First-principles data

HSE06+D3 gives ZnAlSbTe [Pmn2_1, #31] a computed band-gap energy of 2.14 eV. r2SCAN+rVV10 predicts that the (110) surface of AgGaTeSe [Cc] has an E_surf of 0.45 J/m2.